Calculated properties

## thermal ALD process for TiSi₂ with a TiI₄ dose, then a SiH₃CH₃ dose, on Si/Ti-terminated C54-TiSi₂(131) (cell axes a < b < c), doses: 10 Pa for 2 s then 100 Pa for 10 s, with 5 s purges
a mean-field microkinetic model on r²SCAN+rVV10//rev-vdW-DF2 (worse than guessing on published processes) results
remark: this model missed its lab check; saturation is unsure, as dense layers rebuild the surface; no growth of TiSi2, with solid C favoured; that may be false, as this functional puts deposition too far uphill
net Si GPC at 200 °C: 0.00 atoms/nm²
net Ti GPC at 200 °C: 0.00 atoms/nm²
net Si GPC at 300 °C: 0.00 atoms/nm²
net Ti GPC at 300 °C: 0.00 atoms/nm²
net Si GPC at 400 °C: 0.00 atoms/nm²
net Ti GPC at 400 °C: 0.00 atoms/nm²